Simulation summary

We ran BEEF-vdW on Pt substituting for Pd (site 1 of 3) in La2Pd3Si3 [Pmmn] (1 in 12) and found that its DOS near EF (about ±0.4 eV) is 0.602 states/eV per atom.
We ran SevenNet-l3i5 (machine-learned potential) on the beta-TeO3(10-10) surface (5.7 Å thin film) and found that its surface energy γ is 0.89 J/m^2.
When the (11-20) surface of Ta2NbWC4 [R3m] (7.8 Å film) is calculated with N12, the DOS near EF (about ±0.2 eV) is 0.428 states/eV per atom.
When the Mn_{Pd} defect in cubic PdIn [Pm-3m, cubic] (1/16 substitution) is calculated with r2SCAN+rVV10, the DOS near EF (about ±0.4 eV) is 0.352 states/eV per atom, the spin polarisation near the Fermi level is -10.94 % and the maximum local spin moment is 3.940 Bohr magnetons.
When the (11-20) surface of CoPd3 [R-3m] (8.1 Å film) is calculated with r2SCAN, the DOS near EF (about ±0.2 eV) is 0.944 states/eV per atom, the spin polarisation near the Fermi level is -59.12 % and the maximum local spin moment is 2.246 Bohr magnetons.
When rock-salt CdTe is calculated with PBEsol, the νH is 0.329, the isotropic aggregate VP is 3.421 km/s, the transverse elastic wave velocity in the polycrystal is 1.727 km/s and the Debye temperature ΘD from the average sound velocity is 192.0 K. Measurements on CdTe (F-43m) find a Poisson's ratio of 0.4. Measurements on CdTe (zinc blende, F-43m) find a Debye temperature of 163 K (from elastic constants). Measurements on CdTe (zincblende, F-43m) find a longitudinal speed of sound of 3.4 km/s (300 K) and a transverse speed of sound of 1.7 km/s (300 K).
When the tetragonal Sn4SbAs2(101) surface [I-42m, tetragonal] (15.7 Å thin film) is calculated with HSE12s, the work function φ is 4.33 eV.
When tetragonal Ge3Si [I-42d, tetragonal] is calculated with vdW-DF2, the calculated largest gap near EF is 0.440 eV and the calculated HOMO-LUMO gap is 0.440 eV.
When the (110) surface of Zr4N [Cmce] (5.6 Å film) is calculated with r2SCAN, the work function φ is 3.33 eV.
When trigonal SrLaCu2As2 [P-3m1, trigonal] is calculated with SG4, the DOS near EF (about ±0.2 eV) is 0.364 states/eV per atom.
We ran HISS on the tetragonal In2Al3Sb5(100) surface [I-4m2, tetragonal] (4.5 Å thin film) and found that its E_vac − E_VBM is 5.53 eV.
When the (100) surface of TaNb8 [I4/mmm] (19.6 Å film) is calculated with HSE06, the calculated electronic band gap is 0.00 eV.